crystal & case & method & remark & initial-state O 1s core-level shift (CLS) from the mean O binding energy in the defect-free film [eV] & initial-state O 1s core-level binding energy shift relative to the same atom in the defect-free structure [eV] \\
\hline
amorphous InGaZnO4 (cooled at 3 K/ps) & O atom (bonded to 1 In, 1 Ga and 2 Zn; to 1 In, 1 Ga and 1 Zn without the defect; 3.80 Å from the defect) at an O vacancy (charge 0; the missing O was bonded to 1 In and 2 Ga; nearest metals Ga at 1.7 Å, In at 1.9 Å, Ga at 2.4 Å, In at 3.3 Å and Ga at 3.4 Å) & DFT-r2SCAN & not checked against measurements; a learned potential made the glass; with the core hole its sign may differ & 0.03 & 0.05 \\